Computed values

LDA gives the (100) surface plane of tetragonal calcium pernitride (CaN2) in No. 139 (5.3 Å film) (remark: doubtful: it includes the strain energy of another functional's geometry) a surface formation energy of 0.8 J/m².